Calculated properties

Compound; Symmetry; Functional; Result
hexagonal Sr2CuAgP2; P-6m2, hexagonal; r2SCAN; "bulk-to-shear modulus ratio 1.52; P-wave velocity VP 4.93 km/s; vt 2.92 km/s; average speed of sound 3.23 km/s; T_Debye 343 K; minimum lattice thermal conductivity 0.76 W/m·K"
monoclinic Cs2Ba2PuO6; C2/m, monoclinic; HSE06; computed minimum direct band gap 2.67 eV
hexagonal NdZn5; P6/mmm, hexagonal; r2SCAN; "5d-projected electron count per Nd site in the occupied bands 3.1; occupied Nd 5d band center relative to the Fermi level -2.15 eV; 3d-projected electron count per Zn site in the occupied bands 10; occupied Zn 3d band center relative to the Fermi level -7.66 eV"
tetragonal La4Mg3Pd; P4/mmm, tetragonal; r2SCAN; "plasma energy ħω_p 3.09 eV; root mean square (RMS) electron velocity on the Fermi surface 3.61 ×10⁵ m/s; resistivity–mean free path product (ρλ) 21.1 ×10⁻¹⁶ Ω m²; min. plasma freq. 3.00 eV; maximum Drude plasma frequency 3.14 eV; ρλ product along the best axis 19.6 ×10⁻¹⁶ Ω m²"
tetragonal Fr4TeSe; P4/mmm, tetragonal; r2SCAN with spin–orbit coupling; bandgap (r2SCAN, SOC included) 1.64 eV
Ca2Ag3TaO6; C2/m; r2SCAN; "bulk-to-shear modulus ratio 3.28; P-wave velocity VP 4.86 km/s; vt 2.26 km/s; average speed of sound 2.55 km/s; T_Debye 306 K; minimum lattice thermal conductivity 0.85 W/m·K"
rhombohedral Ba2Ag2Zn15; R-3m, rhombohedral; r2SCAN; "ε2^inter(0.5 eV) 116; ε2^inter(0.75 eV) 78; ε2^inter(1 eV) 54; ε2^inter(1.25 eV) 43; ε2^inter(1.5 eV) 33; ε2^inter(2 eV) 25"
orthorhombic CsCuPuS3; Cmcm, orthorhombic; r2SCAN+rVV10; "site-projected magnetic moment of Cu -0.11 μ_B; site-projected magnetic moment of Pu 4.10 μ_B"
TaNiPt4; Cmmm; r2SCAN; "Ta 5d contribution to N(EF) in states per eV per Ta atom 0.44; Ni 3d contribution to N(EF) in states per eV per Ni atom 1.13; Pt 5d contribution to N(EF) in states per eV per Pt atom 0.49"
tetragonal Cs2Mg2BiP; P4mm, tetragonal; HSE06; "computed minimum direct band gap 1.45 eV; computed band-gap energy (incl. SOC) 0.89 eV; computed lowest direct energy gap with spin–orbit effects 0.97 eV"
trigonal HfZr2Se6; P-31m, trigonal; r2SCAN+rVV10; "5d-projected electron count per Hf site in the occupied bands 2.7; 4d-projected electron count per Zr site in the occupied bands 2.7; 4p-projected electron count per Se site in the occupied bands 4.5; mean energy of the filled selenium 4p states measured from the valence band edge -2.56 eV"
hexagonal Zr9Mo4Rh; P6_3/mmc, hexagonal; r2SCAN; "Zr 4d contribution to N(EF) in states per eV per Zr atom 0.80; Mo 4d contribution to N(EF) in states per eV per Mo atom 0.71; Rh 4d contribution to N(EF) in states per eV per Rh atom 0.29"
tetragonal BaYMn2O5; P4/nmm, tetragonal; HSE06; computed minimum direct band gap 1.94 eV
cubic MgHfIrPd; F-43m, cubic; r2SCAN; "average QTAIM atomic volume of Mg 5.2 Å³; average QTAIM atomic volume of Hf 12.8 Å³; average QTAIM atomic volume of Ir 26.8 Å³; average QTAIM atomic volume of Pd 21.1 Å³"
monoclinic Y6SiS5; C2/m, monoclinic; r2SCAN; B0 90 GPa
trigonal Ta3SI7; P3m1, trigonal; r2SCAN+rVV10 shifted to the HSE06 gap; "zero-frequency electronic refractive index 2.85; electronic part of the relative permittivity (εel) 8.13; refractive index at a wavelength of 589 nm 2.77; birefringence Δn at long wavelengths 0.315; optical birefringence at 589 nm 0.520; direct optical absorption onset E_onset at 1 μm⁻¹ 1.34 eV"